Within r²SCAN, substitutional Al on the Si site (Al_Si) (next to 3 Ge, 3 Mo, 2 Si and 2 Ta) in monoclinic Ge4Mo3Si4Ta (Pm) (1 out of 8) is found to have a unit-cell edge length a of 6.273 Å, a lattice constant b of 3.387 Å, a cell parameter along the c axis of 8.628 Å, a ⟨d⟩ from the doped site to its 10 NNs of 2.749 Å and a per-atom volume change ΔV/V0 of 0.771 %.
Within r²SCAN, cubic Sn2Zn (Fm-3m) is found to have a unit-cell edge length a of 6.686 Å.
Al substituting for Co in Ta2Co (I4/mcm) (1 in 8) was studied in r²SCAN, where its unit-cell edge length a equals 6.126 Å, its cell parameter along the c axis equals 4.972 Å, its ⟨d⟩ from the doped site to its 10 NNs equals 2.649 Å and its per-atom volume change ΔV/V0 equals 1.673 %.
Sn substituting for Nb in Nb4O5 (P42/nmc) (1 in 16) was studied in r²SCAN, where its unit-cell edge length a equals 6.669 Å, its cell parameter along the c axis equals 4.856 Å, its ⟨d⟩ from the doped site to its 5 NNs equals 2.191 Å and its per-atom volume change ΔV/V0 equals 1.161 %.
Within r²SCAN+rVV10, TaMo3Se8 (Pm) is found to have a unit-cell edge length a of 6.709 Å, a lattice constant b of 3.353 Å, a cell parameter along the c axis of 11.61 Å, a mass density of 7.304 g/cm3, an avg. NN distance rNN of 2.535 Å and an interaxial angle β in the conventional cell of 106.7 °.
Within r²SCAN, substitutional In on the Au site (In_Au) in tetragonal Au4Mg2PdZn (P4/mmm) (1 out of 16) is found to have a unit-cell edge length a of 4.166 Å, a cell parameter along the c axis of 7.672 Å, a ⟨d⟩ from the doped site to its 12 NNs of 2.908 Å and a per-atom volume change ΔV/V0 of 0.870 %.
Within r²SCAN+D3(BJ), substitutional Cl on the S site (Cl_S) in orthorhombic BFS (Amm2) (1 out of 8) is found to have a unit-cell edge length a of 2.975 Å, a lattice constant b of 6.356 Å, a cell parameter along the c axis of 5.398 Å, a ⟨d⟩ from the doped site to its 2 NNs of 1.875 Å and a per-atom volume change ΔV/V0 of -1.395 %.
Within r²SCAN, substitutional Si on the Al site (Si_Al) (site 3 of 3) in tetragonal Al5In2Sb7 (I-4m2) (1 out of 10) is found to have a unit-cell edge length a of 4.453 Å, a cell parameter along the c axis of 43.76 Å, a ⟨d⟩ from the doped site to its 4 NNs of 2.658 Å and a per-atom volume change ΔV/V0 of -0.018 %.